Simulation summary

| Compound | Case | Functional | Remark | Quadrupole coupling C_Q of ¹⁷O [MHz] | Field-gradient asymmetry η |
|---|---|---|---|---|---|
| a-InGaZnO4 cooled at a rate of 270 × 10¹² K/s | O atom (of a hydroxyl; neighbours Ga at 1.87 Å (which has 4 O), In at 2.26 Å (6 O); H at 0.983 Å; 0.98 Å from the defect) at interstitial H (charge +1; as a hydroxyl; nearest metals Ga at 2.4 Å, Ga at 2.6 Å, In at 2.7 Å, In at 2.8 Å and Ga at 2.9 Å) | LAK on r2SCAN geometries | such values missed their lab check; a learned potential made the glass; the sign means little, as η is near 1 | 5.54 | 0.94 |